First-principles data

DFT (r2SCAN) run on InP (F-43m) with B on 1.56% of the In sites (3.1×10²⁰ cm⁻³), periodic array of neutral dopants, at the undoped r2SCAN+rVV10 lattice, no spin-orbit coupling (remark: not checked against measurements) finished: v_doped/v_undoped (conduction band velocity, supercell folding corrected, at the filling level for one electron per dopant) = 0.96, spectral weight of the unfolded conduction band at the level corresponding to one electron per dopant = 91 %, projection of the conduction band onto B atoms at the Fermi energy for one electron per dopant atom = 2.4 %, projected weight of the undoped conduction band on the atom to be replaced, at the level one electron per dopant would reach = 0.9 %
DFT (r2SCAN) run on P6_3mc InN with a substitutional Sn_In concentration of 8.9×10²⁰ cm⁻³ (2.78% of In sites), periodic array of neutral dopants, at the undoped r2SCAN lattice, no spin-orbit coupling (remark: not checked against measurements) finished: zone-folding-corrected Fermi velocity ratio vF(doped)/vF(undoped band) = 1, band-unfolding weight on the Fermi surface = 98 %, Sn-projected weight of the band at EF = 1.4 %, replaced-atom character of the undoped band at the Fermi surface = 1.1 %
LAK on r2SCAN geometries run on ZnO (P63mc) with Sr on 1.39% of the Zn sites (5.9×10²⁰ cm⁻³), periodic array of neutral dopants, at the undoped r2SCAN lattice, no spin-orbit coupling (remark: not checked against measurements) finished: v_doped/v_undoped (conduction band velocity, supercell folding corrected, at the filling level for one electron per dopant) = 1, spectral weight of the unfolded conduction band at the level corresponding to one electron per dopant = 97 %, projection of the conduction band onto Sr atoms at the Fermi energy for one electron per dopant atom = 0.2 %, projected weight of the undoped conduction band on the atom to be replaced, at the level one electron per dopant would reach = 0.7 %
TASK on r2SCAN geometries run on rutile GeO2 (P42/mnm) with Ce on 4.17% of the Ge sites (1.5×10²¹ cm⁻³), periodic array of neutral dopants, at the undoped r2SCAN lattice, site symmetry mmm, no spin-orbit coupling (remark: not checked against measurements; another form is close in energy, and other methods may prefer it) finished: v_doped/v_undoped (conduction band velocity, supercell folding corrected, at the filling level for one electron per dopant) = 0.92, spectral weight of the unfolded conduction band at the level corresponding to one electron per dopant = 86 %, projection of the conduction band onto Ce atoms at the Fermi energy for one electron per dopant atom = 1.9 %, projected weight of the undoped conduction band on the atom to be replaced, at the level one electron per dopant would reach = 2.4 %
HSE06 on r2SCAN geometries run on GaP:C (F-43m, N_C = 7.7×10²⁰ cm⁻³, 3.12% of P sites), periodic array of neutral dopants, at the undoped r2SCAN lattice, no spin-orbit coupling (remark: not checked against measurements) finished: zone-folding-corrected Fermi velocity ratio vF(doped)/vF(undoped band) = 0.99, band-unfolding weight on the Fermi surface = 98 %, C-projected weight of the band at EF = 2.0 %, replaced-atom character of the undoped band at the Fermi surface = 2.3 %
DFT (r2SCAN) run on α-Ga2O3:In (R-3c) with In_Ga on 6.25% of Ga sites, 2.6×10²¹ cm⁻³, periodic array of neutral dopants, at the undoped r2SCAN lattice, no spin-orbit coupling (remark: not checked against measurements) finished: v_doped/v_undoped (conduction band velocity, supercell folding corrected, at the filling level for one electron per dopant) = 1, spectral weight of the unfolded conduction band at the level corresponding to one electron per dopant = 98 %, projection of the conduction band onto In atoms at the Fermi energy for one electron per dopant atom = 5.9 %, projected weight of the undoped conduction band on the atom to be replaced, at the level one electron per dopant would reach = 3.2 %
TASK on r2SCAN geometries run on cubic ZnS (F-43m) with I on 3.12% of the S sites (8.0×10²⁰ cm⁻³), periodic array of neutral dopants, at the undoped r2SCAN lattice, no spin-orbit coupling (remark: not checked against measurements; the mass is rough, as the band is strongly mixed) finished: zone-folding-corrected Fermi velocity ratio vF(doped)/vF(undoped band) = 1.05
HSE06 on r2SCAN geometries run on GaP:Se (F-43m, N_Se = 7.7×10²⁰ cm⁻³, 3.12% of P sites), periodic array of neutral dopants, at the undoped r2SCAN lattice, no spin-orbit coupling (remark: not checked against measurements) finished: zone-folding-corrected Fermi velocity ratio vF(doped)/vF(undoped band) = 1.04, band-unfolding weight on the Fermi surface = 78 %, Se-projected weight of the band at EF = 3.3 %, replaced-atom character of the undoped band at the Fermi surface = 1.2 %